{"formula": "rutile magnesium fluoride", "sg": "P4_2/mnm, No. 136", "case": "B_{Mg} defect", "xc": "r2SCAN", "boron Bader net charge at a total defect charge of +1 [e]": 2.53, "boron Bader net charge at a total defect charge of 0 [e]": 1.77, "boron Bader net charge at a total defect charge of -1 [e]": 0.99}
{"formula": "β-molybdenum disilicide", "sg": "P6_222, No. 180", "case": "B_{i} defect", "xc": "r2SCAN", "remark": "this charge state isn't settled; may be far off, from a poor partition", "boron Bader net charge at a total defect charge of +3 [e]": -2.35, "boron Bader net charge at a total defect charge of +1 [e]": -2.44}
{"formula": "indium gallium zinc oxide", "sg": "R3m, No. 160", "case": "B_{i} defect", "xc": "r2SCAN", "boron Bader net charge at a total defect charge of +3 [e]": 2.40}
{"formula": "monoclinic arsenic triselenide", "sg": "P2_1/c, No. 14", "case": "B_{i} defect", "xc": "r²SCAN+rVV10", "boron Bader net charge at a total defect charge of +3 [e]": 0.99, "boron Bader net charge at a total defect charge of +1 [e]": 0.63, "boron Bader net charge at a total defect charge of 0 [e]": 0.63, "boron Bader net charge at a total defect charge of -1 [e]": 0.64}
{"formula": "corundum-type gallium oxide", "case": "B_{Ga} defect", "xc": "r2SCAN", "remark": "this charge state isn't settled", "boron Bader net charge at a total defect charge of +4 [e]": 2.43, "boron Bader net charge at a total defect charge of +3 [e]": 2.43, "boron Bader net charge at a total defect charge of 0 [e]": 2.42}
{"formula": "ferroelectric lithium tantalate", "case": "B_{O} defect", "xc": "r2SCAN", "remark": "this charge state isn't settled", "boron Bader net charge at a total defect charge of -3 [e]": -1.60}
{"formula": "sinoite (disilicon dinitride oxide)", "case": "B_{i} defect", "xc": "r2SCAN", "boron Bader net charge at a total defect charge of +3 [e]": 2.36, "boron Bader net charge at a total defect charge of +2 [e]": 1.61, "boron Bader net charge at a total defect charge of +1 [e]": 0.78, "boron Bader net charge at a total defect charge of 0 [e]": 0.04, "boron Bader net charge at a total defect charge of -1 [e]": -0.32, "boron Bader net charge at a total defect charge of -2 [e]": -0.86}
{"formula": "bixbyite In2O3", "sg": "Ia-3", "case": "interstitial B", "xc": "r2SCAN", "boron Bader net charge at a total defect charge of +3 [e]": 2.41}
{"formula": "GeAsSe", "sg": "Pnna, No. 52", "case": "B_{i} defect", "xc": "r²SCAN+rVV10", "boron Bader net charge at a total defect charge of +3 [e]": 0.72, "boron Bader net charge at a total defect charge of -1 [e]": -0.13}
{"formula": "zinc-blende GaP", "sg": "F-43m", "case": "B on P's site", "xc": "r2SCAN", "boron Bader net charge at a total defect charge of -1 [e]": -0.71, "boron Bader net charge at a total defect charge of -2 [e]": -0.73}
{"formula": "wurtzite CdSe", "sg": "P63mc", "case": "B on Cd's site", "xc": "r²SCAN+rVV10", "boron Bader net charge at a total defect charge of +1 [e]": 0.79}
{"formula": "ordered Hf0.5Zr0.5O2", "sg": "P2_1, No. 4", "case": "B_{O} defect, ordered alloy structure, 2a position with a local environment of 2 Zr, 1 Hf and 1 O, site–neighbour distances averaging 2.21 Å", "xc": "r2SCAN", "boron Bader net charge at a total defect charge of +3 [e]": 1.16, "boron Bader net charge at a total defect charge of +2 [e]": 0.65, "boron Bader net charge at a total defect charge of +1 [e]": 0.24, "boron Bader net charge at a total defect charge of 0 [e]": -0.43, "boron Bader net charge at a total defect charge of -1 [e]": -0.75, "boron Bader net charge at a total defect charge of -3 [e]": -1.76}
{"formula": "rutile titanium dioxide", "case": "B_{O} defect", "xc": "r2SCAN", "boron Bader net charge at a total defect charge of +5 [e]": 2.42}
{"formula": "ordered Sc0.125Al0.875N", "sg": "Cm, No. 8", "case": "B_{i} defect, alloy with ordered site occupancies", "xc": "r2SCAN", "boron Bader net charge at a total defect charge of +3 [e]": 2.24, "boron Bader net charge at a total defect charge of +2 [e]": 1.63, "boron Bader net charge at a total defect charge of +1 [e]": 0.85, "boron Bader net charge at a total defect charge of -1 [e]": -0.76, "boron Bader net charge at a total defect charge of -2 [e]": -1.23, "boron Bader net charge at a total defect charge of -3 [e]": -1.90}